Calculated properties

Crystal & Case & Theory & Remark & Hf 4f7/2 binding energy (referenced to the vacuum level of the adsorbate-free surface, calibrated to one measured line) [eV] \\
\hline
hydroxylated monoclinic HfO$_2$ ($\bar{1}$11) facet with 2.3 terminal OH and 2.3 μ-OH groups per nm² & surface Hf atom (bonded to 6 O, and to O of the adsorbate; 1.9 Å below the adsorbate-free surface's top heavy atom; one of 2 alike) beside the adsorbed product of the step Cr(CO)6 → Cr(CO)5* + CO, surface concentration Γ = 0.76 nm⁻² & HSE06 ΔSCF on r2SCAN+rVV10 geometries & its lab check passed, but had no case like this; its calibration, in a metal, may not carry over; the product may have lower forms; less sure, as electrons probably drifted into a level that the hole pulls down; less sure for a transition metal in a compound & 21.49 \\